Simulation summary

With DFT (r2SCAN), we obtain for an O atom (bonded to 3 In and 1 Zn; 3.25 Å from the defect) at an O vacancy holding two H (charge 0; as two H on metals; the missing O was bonded to 4 In; nearest metals In at 2.1 Å, In at 2.3 Å, In at 2.4 Å, In at 2.8 Å and Zn at 3.7 Å) in amorphous indium zinc oxide with an atomic In:Zn ratio of 2:1 (remark: such values missed their lab check; a learned potential made the glass) a ¹⁷O quadrupole coupling C_Q (eQV_zz/h) of 2.67 MHz and an electric field gradient asymmetry parameter of 0.53. With r²SCAN+rVV10, we obtain for a surface Ti atom (bonded to 5 O, and to N of the adsorbate; 0.3 Å below the adsorbate-free surface's top heavy atom) beside the adsorbed product of the step Ta(NMe2)5 → Ta(NMe2)4* + NMe2* on bare anatase TiO2(101) (coverage 0.86 per nm²) (remark: the product may have lower forms) a shortest Ti-O bond distance of 1.86 Å, a maximum bond distance r_max(Ti–O) of 2.19 Å and a Ti–N bond length to the adsorbate of 1.94 Å. With LAK on r²SCAN geometries, we obtain for an O atom (bonded to 1 In and 3 Zn; 3.05 Å from the defect) at an O vacancy holding one H (charge +1; as H on metal; the missing O was bonded to 1 In and 2 Zn; nearest metals Zn at 1.8 Å, In at 2.1 Å, Zn at 2.4 Å, Zn at 3.4 Å and Zn at 3.5 Å) in amorphous indium zinc oxide with an atomic In:Zn ratio of 1:1 (remark: such values missed their lab check; a learned potential made the glass; the structure isn't a minimum in HSE06) a ¹⁷O quadrupole coupling C_Q (eQV_zz/h) of -1.12 MHz. Calculations on a Ga atom (bonded to 4 O; to 5 O without the defect; 2.37 Å from the defect) at interstitial H (charge +1; as a hydroxyl; nearest metals Ga at 2.3 Å, Ga at 2.4 Å, Ga at 2.6 Å, Zn at 2.6 Å and Zn at 3.0 Å) in amorphous gallium zinc oxide with an atomic Ga:Zn ratio of 2:1 with LAK on r²SCAN geometries (remark: such values missed their lab check; a learned potential made the glass) yield a quadrupole interaction constant C_Q of the ⁷¹Ga nucleus of 13.6 MHz. With B2GP-PLYP-D3(BJ)//ωB97X-D3(BJ), we obtain for the gas-phase dissociative ionization e⁻ + WCl5(NMe3) → WCl4(NMe3)⁺ + Cl + 2 e⁻ (remark: not checked against measurements) a thermochemical threshold at 0 K of 9.89 eV. Calculations on an ordered monolayer of the sulfonic acid C8H18O3S (R-SO3H → RSO3* + ½ H2, R = octyl) on bare Pt(111) (5 molecules per nm², 1 per cell) with rev-vdW-DF2 (remark: includes a rearrangement of the surface) yield a total number of gauche linkages in the tails of 0 per cell, a mean number of adsorbate–substrate bonds of 2 per molecule and an average length of the bonds between the molecule's oxygen and surface platinum of 2.18 Å. With r²SCAN+rVV10, we obtain for the reaction O-H* + InMe3 → O-InMe2* + CH4 (first ligand exchange) on α-cristobalite SiO2 (101) bearing 2.4 Me3SiO groups/nm² and 2.4 OH/nm² (cell area 1.63 nm²) a TS bond length of the new H-C bond of 1.46 Å, a TS bond length of the new In-O bond of 2.31 Å, a TS bond length of the scissile O-H bond of 1.19 Å, a TS bond length of the scissile In-C bond of 2.37 Å and a lower bound on the magnitude of the TS imaginary frequency of 1181 cm⁻¹. With HSE06 (partly with r²SCAN force constants) + T-matrix and Boltzmann transport, we obtain for interstitial Al in β-Ga2O3 (C2/m) (charge +3, no free-carrier scattering, averaged over directions) (remark: the same calculation in r2SCAN missed its lab check on dopants that give free carriers; the defect's scattering is probably a little low) a lattice thermal conductivity at 300 K for a defect concentration of 1 × 10¹⁷ cm⁻³ of 16.2 W/(m·K), a κ_lat(300 K) at a defect concentration of 1×10¹⁸ cm⁻³ of 16.1 W/(m·K), a lattice heat conductivity for 1 × 10¹⁹ defects per cubic centimeter at 300 K of 15.3 W/(m·K), a lattice thermal conductivity at 300 K for a defect concentration of 1 × 10²⁰ cm⁻³ of 11.1 W/(m·K) and a 300 K lattice thermal conductivity at a defect density of 1E21 cm-3 of 5.60 W/(m·K). Calculations on Ir substituting for B (Ir_B) in c-boron arsenide with DFT (r2SCAN) yield a Bader charge on Ir for defect charge state q = +2 of -0.34 e, a Bader charge on Ir for defect charge state q = +1 of -0.42 e, a Bader charge on Ir for defect charge state q = 0 of -0.49 e and a Bader charge on Ir for defect charge state q = -1 of -0.60 e. With optB88-vdW//rev-vdW-DF2, we obtain for adsorbed SiH2I2 on the silicon-terminated (10-12) surface of NbSi2 already bearing 7.8 CH3 per square nanometer (supercell area of 1.53 nm²) (remark: the same calculation in rev-vdW-DF2 missed its lab check on clean surfaces; the surface itself rearranges; an adsorbed state may be short-lived; it may split as it lands; an adsorbate has partly split; may include a further rebuilding of the surface; it binds differently on the clean surface) an E_ads − E_ads(clean surface), positive if weaker of 0.93 eV. With G0W0@ωB97X-D3(BJ)//ωB97X-D3(BJ), we obtain for gaseous AsH(NEtMe)2 (name: bis(ethylmethylamino)arsine) a vertical ionization energy from occupied level 7 (counted from the HOMO, degenerate levels as one) of 13.8 eV, a vertical ionization energy from occupied level 8 (counted from the HOMO, degenerate levels as one) of 14.2 eV, a vertical ionization energy from occupied level 9 (counted from the HOMO, degenerate levels as one) of 14.8 eV, a vertical ionization energy from occupied level 10 (counted from the HOMO, degenerate levels as one) of 15.3 eV, a vertical ionization energy from occupied level 11 (counted from the HOMO, degenerate levels as one) of 15.8 eV and a vertical ionization energy from occupied level 12 (counted from the HOMO, degenerate levels as one) of 16.2 eV. With optB88-vdW//rev-vdW-DF2, we obtain for SiH2SiH2(ads) → 2 SiH2(ads) on Mo3Si(110) (Si-terminated) with a preadsorbed O coverage of 5.9 nm⁻² (supercell area of 1.35 nm²) (remark: the same calculation in rev-vdW-DF2 missed its lab check on clean surfaces' barriers; the saddle has no imaginary mode on a rigid slab; the layer rearranges into a higher form than its reference, and a lower one may exist) a transition-state destabilisation relative to the clean surface, both energies referenced to the gas (positive = less stable) of -0.02 eV. Calculations on the band of the bend of OH bonded to two Hf and Mo (the lower in wavenumber of 2 such; 2 modes per cell) at the reacting site after the step N-H* + MoO2Cl2 → N-MoO2Cl* + HCl on monoclinic HfO2(001) surface after amination, with 3.8 bridging NH2 per nm² and 3.8 bridging OH per nm² (1.1 nm² surface cell) with r²SCAN+rVV10 (remark: such values missed their lab check in r2SCAN+rVV10; the product may have lower forms; less sure, as it couples to atoms that were held) yield an intensity-weighted band center in the harmonic approximation of 595 cm⁻¹. With r²SCAN+rVV10, we obtain for an adatom of H on free-standing monolayer BiOCl (remark: the same atoms are lower as another defect; such values missed their lab check) an acceptor ionization energy (0/−) of 1.69 eV, a (0/−) thermodynamic transition level below the conduction band edge of 1.50 eV and a (0/-1) transition level referenced to vacuum of -6.02 eV. With harmonic transition-state theory on RPBE//rev-vdW-DF2, we obtain for the reaction RuCp2* → Ru(Cp)* + (Cp)* on Ru(0001) precovered with 7.5 CO per nm² (supercell area of 1.59 nm²) (remark: any barrier to entering the layer is left out; DFT didn't follow the whole path; may be too fast, as any rise to the separated fragments isn't counted) a log10 of the reactive sticking probability at 300 °C, assuming no blocking by the layer of -25.0. With DD-PBE0 on HSE06 geometries, we obtain for Se on Si's site next to interstitial Cl in diamond cubic Si (Fd-3m) (charge 0, spin 1/2, about Cs symmetry, nucleus: Si with 4 Si at 2.35 to 2.37 Å, 5.82 Å from the atom with the most spin, mean of 2 alike) (remark: probably depends on the cell's size; sensitive to the k-mesh; the isotropic part lacks core polarization) an isotropic HFCC of ²⁹Si of -19.4 MHz and a b(²⁹Si) (A∥ = a + 2b) of -0.34 MHz. Calculations on N on O's site next to Ti on Mg's site in MgO (Fm-3m) (charge +2, spin 1/2, about C2v symmetry, nucleus: Mg with 5 O at 2.03 to 2.17 Å and 1 N at 2.18 Å, 2.18 Å from the atom with the most spin, mean of 4 alike) with hybrid DFT (HSE06) (remark: the isotropic part lacks core polarization) yield a ²⁵Mg isotropic hyperfine coupling constant of 0.71 MHz and an axial component b of the ²⁵Mg hyperfine tensor (A_∥ = A_iso + 2b) of -0.87 MHz. With r²SCAN+rVV10, we obtain for Au(111) slab, initially bare, with F surface coverage of 13.7 atoms per square nanometre (0.87 nm² supercell) (remark: a rebuilt layer, which a real surface needn't reach; from a provisional projection) a mean ICOHP per F-Au bond, added F with 1 Au neighbors of -2.86 eV and a ⟨ICOBI⟩(F–Au), added F, CN_Au = 1 of 0.39. With hybrid DFT (HSE06), we obtain for Pt substituting for Ga (Pt_Ga) in alpha-gallium nitride (charge +1, spin 1, about Cs symmetry, nucleus: Pt with 4 N at 1.99 to 2.11 Å, part of the defect and with the most spin) (remark: the ground state is unsure) an atomic spin population (Voronoi partitioning) of 0.907 electrons, a PAW-sphere s spin population of the atom of -0.005 electrons, an integrated p spin density inside the atomic PAW sphere of 0.037 electrons and a d contribution to the site's PAW-sphere spin magnetisation of 0.742 electrons. Calculations on SiMe3(NMe2) adsorbed on fluorinated wurtzite ZnO(0001), with 5.6 bridging F per nm² (molecularly adsorbed at 0.92 per nm²) with r²SCAN+rVV10 (remark: the slab has an unscreened polarization field; a bond of the surface opens) yield a shortest N-Zn bond length between adsorbate and surface of 2.13 Å, a largest Si-N bond length change, adsorbed minus free molecule of 0.105 Å, a largest C-N bond length change, adsorbed minus free molecule of 0.042 Å and a largest Si-C bond length change, adsorbed minus free molecule of -0.018 Å. With hybrid DFT (HSE06), we obtain for a Ca–Be defect pair (Ca_Al–Be_Al) in wurtzite aluminum nitride (most stable geometry for each charge state) (remark: the pair may not be bound; not checked against measurements) a charge-state -2 relaxation volume, Fermi level pinned to the valence band edge of 8.9 Å3, a defect relaxation volume in charge state -2 at E_F = E_CBM of -5.1 Å3, a linear strain dependence of the formation energy under in-plane biaxial tension on (001), defect charge -2, Fermi level pinned at the valence band edge of -429 meV/% and a strain sensitivity of the charged-state formation energy at the VBM, q = -2, uniaxial tensile stress along [100], signed per unit tensile strain of -152 meV/%. Calculations on the O atom (of those within 4 Å) whose 1s level changes most at an O vacancy (charge +2) in InGaZnO4 in a low-density amorphous state at 5.24 g/cm³ with r²SCAN with a full core hole (remark: such values missed their lab check; a learned potential made the glass; some sites aren't minima in HSE06; most sites include a lasting rearrangement of the glass) yield a spectral centre of mass of the O K-edge absorption (528 to 548 eV, 1 eV smearing, calibrated using the measured peak of ZnO, maximum among 35 sites) of 539.06 eV, an O K-edge centroid scatter (1σ, 35 sites) of 0.28 eV, a normalized first moment of the O K-edge XAS (528 to 548 eV, 1 eV broadening, aligned to the measured ZnO peak), averaged across the 3 sites with bonds to 1 Ga and 2 Zn of 538.64 eV, a normalized first moment of the O K-edge XAS (528 to 548 eV, 1 eV broadening, aligned to the measured ZnO peak), averaged across the 3 sites with bonds to 2 In and 1 Ga of 538.31 eV, a 3-site mean of the normalised first moment M_1/M_0 of the O K-edge XAS for absorbers bonded to 2 In, 1 Ga and 1 Zn (528–548 eV integration window, 1 eV broadening, calibrated against the measured ZnO peak) of 538.37 eV and a normalized first moment of the O K-edge XAS (528 to 548 eV, 1 eV broadening, aligned to the measured ZnO peak), averaged across the 4 sites with bonds to 2 In and 1 Zn of 538.29 eV. With r²SCAN+rVV10, we obtain for one V atom on free-standing monolayer 1H-MoTe2 with one Mo vacancy (at the transition state for passing through) an out-of-plane distance from the centre plane of the sheet of 3.16 Å, a Bader charge on the V atom of 0.95 e, a Hirshfeld moment on V of 2.96 Bohr magnetons, a total spin moment M_tot of 5 Bohr magnetons, a closest V–Te distance of 2.55 Å and a deformation energy of the sheet of 0.77 eV. With DD-RSH-CAM, we obtain for Bi substituting for P (Bi_P) in ordered In0.5Al0.5P (P-4m2) (remark: not converged with the cell's size) an E_ZPL (electron capture, initial charge +1) of 2.06 eV, a reorganization energy for electron capture by the q = +1 defect of 0.26 eV, an average phonon energy ⟨ħω⟩ for electron trapping at a defect of charge +1 of 29 meV, a lower-bound estimate of the Huang–Rhys parameter S for electron trapping in charge state +1 of 9.0, a classical electron capture barrier ΔE_b (initial charge +1) of 3.17 eV and a PL peak position for radiative electron capture by the +1 charge state of 1.81 eV.